{"compound": "Zr2Mn2BeSn", "space_group": "Cmcm", "method": "r2SCAN", "formation energy per atom [eV atom⁻¹]": -0.26}
{"compound": "IrSiS", "space_group": "P21/c", "method": "r²SCAN+rVV10", "phonon frequency with the largest IR intensity [1/cm]": 378, "band strength A of the most intense infrared absorption [km/mol per formula unit]": 381, "summed intensity of all IR-active modes per unit volume [km/mol per Å³]": 27.87, "ratio of strongest-line to total infrared intensity (I_max/I_tot) [%]": 29, "highest Γ-point phonon frequency without LO–TO splitting [1/cm]": 530}
{"compound": "potassium indium sulfide (KInS₂)", "space_group": "#122", "method": "HSEsol", "calculated E_g^dir [eV]": 2.95, "ρ [g/cm^3]": 3.21, "signed distance to the hull of all other phases (positive above) [meV atom⁻¹]": 34}
{"compound": "barium iron tungsten oxide (Ba₂FeWO₆)", "space_group": "#225", "method": "r²SCAN+U", "magnetization M [μB per atom]": 0.00}